{"formula": "RbAu3Si", "sg": "R3m", "xc": "PBEsol", "ΔEf [eV per atom]": -0.21}
{"formula": "Y3Ir7Ni2", "sg": "C2/m", "case": "neutral vacant Ir site (7-fold site), 36-atom host supercell", "xc": "PBEsol", "electronic DOS in a window of about ±0.4 eV centered on the Fermi energy [states/eV per atom]": 0.815}
{"formula": "CrZrTaC3", "sg": "Imm2", "case": "(0 1 0) surface plane, 6.7 Å thick film", "xc": "HSE06", "remark": "doubtful: it includes the strain energy of another functional's geometry", "E_surf [J/m²]": 1.74}
{"formula": "RbNaHg2Br6", "sg": "R-3", "case": "(11-20) surface plane, 3.6 Å thick film", "xc": "HSE06", "remark": "doubtful: it includes the strain energy of another functional's geometry", "E_surf [J/m²]": 0.05}
{"formula": "Rb4MnBr6", "sg": "R-3c", "case": "neutral Br vacancy, 44-atom cell", "xc": "r²SCAN+rVV10", "M_tot per cell [μB]": 19, "largest local spin magnetic moment μ_spin [μB]": 4.635}
{"formula": "CoPd3Ni3", "sg": "R3m", "xc": "PBEsol", "net spin moment [μB per atom]": 0.65}
{"formula": "Pb3Sn2Se5", "case": "(010) film, about 9 Å thick ({100} on the underlying cubic axes), with Zn for the outermost Sn", "xc": "LDA", "valence band maximum below the vacuum level [eV]": 4.84}
{"formula": "Mg2Cd5Se2Te5", "sg": "Cm", "case": "neutral vacant Se site (next to 1 Cd and 3 Mg), 42-atom simulation cell, with respect to the elemental phases", "xc": "PET-MAD-S 1.6 (machine-learned potential)", "E_form [eV]": 3.99}